Calculations on MoSCl (space group P-1, no. 2) (gap: HSE06, wavelength: 589, thickness: 500) with r²SCAN with independent particles and HSE06's gap, at long wavelengths yield a long-wavelength refractive index (IPA) of 3.14 and a long-wavelength birefringence in the independent-particle approximation of 1.039.

Calculations on TiOI (space group Pmmn, no. 59) (gap: HSE06, wavelength: 589, thickness: 500) with r²SCAN+U+rVV10 with independent particles and HSE06's gap, at long wavelengths yield a long-wavelength refractive index (IPA) of 2.24 and a long-wavelength birefringence in the independent-particle approximation of 0.117.

Calculations on TlCaI3 (space group Cmcm, no. 63) (gap: HSE06, wavelength: 589, thickness: 500) with r²SCAN+rVV10 with independent particles and HSE06's gap, at long wavelengths yield a long-wavelength refractive index (IPA) of 2.14 and a long-wavelength birefringence in the independent-particle approximation of 0.023.

Calculations on Sr2ZnWO6 (space group P2_1/c, no. 14) (gap: HSE06, wavelength: 589, thickness: 500) with r²SCAN with independent particles and HSE06's gap, at long wavelengths yield a long-wavelength refractive index (IPA) of 2.08 and a long-wavelength birefringence in the independent-particle approximation of 0.008.

Calculations on PbCO3 (space group R3m, no. 160) (gap: own, wavelength: 589, thickness: 500) with r²SCAN+rVV10 with independent particles and r²SCAN+rVV10's gap, at long wavelengths yield a long-wavelength refractive index (IPA) of 2.09 and a long-wavelength birefringence in the independent-particle approximation of 0.266. When PbCO3 (cerussite, Pnma) is measured, the refractive index is 2.08 (at 589 nm, single listed value) and the size of the birefringence is 0.274 (single crystal, at 589 nm).

With r²SCAN with independent particles and HSE06's gap, at long wavelengths, we obtain for HfTa2O6F2 (space group Cm, no. 8) (gap: HSE06, wavelength: 589, thickness: 500) a long-wavelength refractive index (IPA) of 1.98 and a long-wavelength birefringence in the independent-particle approximation of 0.097.

Calculations on V2SiO4 (space group Fd-3m) (gap: HSE06, wavelength: 589, thickness: 500) with r²SCAN+U with independent particles and HSE06's gap, at long wavelengths yield a long-wavelength refractive index (IPA) of 2.05 and a long-wavelength birefringence in the independent-particle approximation of 0.008.

With r²SCAN+U with independent particles and HSE06's gap, at long wavelengths, we obtain for CuFeCl4 (space group C2/c, no. 15) (gap: HSE06, wavelength: 589, thickness: 500) a long-wavelength refractive index (IPA) of 2.18 and a long-wavelength birefringence in the independent-particle approximation of 0.200.

Calculations on GaRhI6 (space group F222, no. 22) (gap: HSE06, wavelength: 589, thickness: 500) with r²SCAN+D4 with independent particles and HSE06's gap, at long wavelengths yield a long-wavelength refractive index (IPA) of 2.60 and a long-wavelength birefringence in the independent-particle approximation of 0.110.

With r²SCAN with independent particles and HSE06's gap, at long wavelengths, we obtain for HfO2 (space group Pca2_1, no. 29) (gap: HSE06, wavelength: 589, thickness: 500) a long-wavelength refractive index (IPA) of 2.09 and a long-wavelength birefringence in the independent-particle approximation of 0.046. Experiment gives HfO2 (phase not stated) a refractive index of 1.95 (infrared).

Calculations on La2YMn3P3O3 (space group Pmmn, no. 59) (gap: own, wavelength: 589, thickness: 500) with r²SCAN with independent particles and r²SCAN's gap, at long wavelengths yield a long-wavelength refractive index (IPA) of 3.10 and a long-wavelength birefringence in the independent-particle approximation of 0.471.

With PBE with independent particles and HSE06's gap, at long wavelengths, we obtain for Ra3Dy4O9 (space group R32) (gap: HSE06, wavelength: 589, thickness: 500) a long-wavelength refractive index (IPA) of 2.01 and a long-wavelength birefringence in the independent-particle approximation of 0.050.

Calculations on Cs2LaIO6 (space group Fm-3m, no. 225) (gap: HSE06, wavelength: 589, thickness: 500) with r²SCAN+rVV10 with independent particles and HSE06's gap, at long wavelengths yield a long-wavelength refractive index (IPA) of 1.94 and a long-wavelength birefringence in the independent-particle approximation of 0.000.

With r²SCAN+rVV10 with independent particles and HSE06's gap, at long wavelengths, we obtain for Li6LuSb3 (space group R-3m, no. 166) (gap: HSE06, wavelength: 589, thickness: 500) a long-wavelength refractive index (IPA) of 3.34 and a long-wavelength birefringence in the independent-particle approximation of 0.028.

With r²SCAN+rVV10 with independent particles and HSE06's gap, at long wavelengths, we obtain for RbTlSbF5 (space group Cm) (gap: HSE06, wavelength: 589, thickness: 500) a long-wavelength refractive index (IPA) of 1.73 and a long-wavelength birefringence in the independent-particle approximation of 0.048.

With PBE with independent particles and HSE06's gap, at long wavelengths, we obtain for Tm2O3 (space group C2/m, no. 12) (gap: HSE06, wavelength: 589, thickness: 500) a long-wavelength refractive index (IPA) of 1.97 and a long-wavelength birefringence in the independent-particle approximation of 0.037. In experiments on it, the refractive index is 2.015 (B-type, at 589 nm, only one index listed).

With r²SCAN+rVV10 with independent particles and G0W0's gap, at long wavelengths, we obtain for spinel MgSc2Se4 (space group Fd-3m, no. 227) (gap: G0W0, wavelength: 480, thickness: 500) a long-wavelength refractive index (IPA) of 2.43 and a long-wavelength birefringence in the independent-particle approximation of 0.000.

Calculations on CsTaB2O6 (space group Amm2) (gap: HSE06, wavelength: 589, thickness: 500) with r²SCAN with independent particles and HSE06's gap, at long wavelengths yield a long-wavelength refractive index (IPA) of 1.77 and a long-wavelength birefringence in the independent-particle approximation of 0.036.

Calculations on rhombohedral LaGaO3 (gap: HSE06, wavelength: 589, thickness: 500) with r²SCAN with independent particles and HSE06's gap, at long wavelengths yield a long-wavelength refractive index (IPA) of 2.07 and a long-wavelength birefringence in the independent-particle approximation of 0.046.

Calculations on MgZrN2 (space group I4_1/amd, no. 141) (gap: HSE06, wavelength: 589, thickness: 500) with r²SCAN with independent particles and HSE06's gap, at long wavelengths yield a long-wavelength refractive index (IPA) of 2.71 and a long-wavelength birefringence in the independent-particle approximation of 0.045.

With r²SCAN with independent particles and HSE06's gap, at long wavelengths, we obtain for LiReO4 (space group P3_121, no. 152) (gap: HSE06, wavelength: 589, thickness: 500) a long-wavelength refractive index (IPA) of 1.76 and a long-wavelength birefringence in the independent-particle approximation of 0.007.

With r²SCAN with independent particles and HSE06's gap, at long wavelengths, we obtain for LiAlSeBr2 (space group Cc) (gap: HSE06, wavelength: 589, thickness: 500) a long-wavelength refractive index (IPA) of 1.89 and a long-wavelength birefringence in the independent-particle approximation of 0.066.

With r²SCAN with independent particles and HSE06's gap, at long wavelengths, we obtain for Cs2InGaH4 (space group P2_1/m, no. 11) (gap: HSE06, wavelength: 589, thickness: 500) a long-wavelength refractive index (IPA) of 2.37 and a long-wavelength birefringence in the independent-particle approximation of 1.033.

Calculations on rhombohedral CsGeCl3 (space group R3m) (gap: G0W0, wavelength: 589, thickness: 500) with r²SCAN+rVV10 with independent particles and G0W0's gap, at long wavelengths yield a long-wavelength refractive index (IPA) of 1.91 and a long-wavelength birefringence in the independent-particle approximation of 0.033.